Computed values

Ba2ZrTiO6 (Amm2), neutral O vacancy (next to 1 Ti), 30-atom cell, from the pure elements; SevenNet-0 (machine-learned potential); formation energy: 5.2 eV
MoRuP (No. 157), neutral ruthenium-on-molybdenum antisite defect, 27-atom supercell, referenced to the pure elements; PBE; formation energy: 0.0 eV
AlBSb2 (R3m), neutral B-on-Al antisite, 28-atom cell, from the pure elements; r2SCAN; formation energy: 1.0 eV
PtSSe (No. 11), neutral selenium vacancy, 24-atom supercell, referenced to the pure elements; rev-vdW-DF2 (remark: doubtful: it includes the strain energy of another functional's geometry); formation energy: 2.0 eV